O vacancy in the near-interface region of the SiO$_2$/4H-SiC stack with polar interfaces, model 3, a-SiO$_2$/4H-SiC(000$\bar{1}$) C-face, interface 2, 2.3 Å into the a-SiO$_2$, site bonded to 2 Si by HISS (remark: one site in one model; the same calculation in HSE06 missed its lab check) -> U_eff (q = +1) -0.65 eV